Task: estimate the PET-OMat-S (machine-learned potential) result for MnAu8Cu2 (space group C2/m) (+1.5% biaxial strain in the (100) plane, other dimensions held).
Answer: strain energy E_s 6.115 meV per atom and average of the two in-plane principal stresses (tension taken as positive) 3.780 GPa

Task: estimate the RPA@r2SCAN result for HfCo2P2 (space group P-3m1).
Answer: formation energy per atom -0.77 eV per atom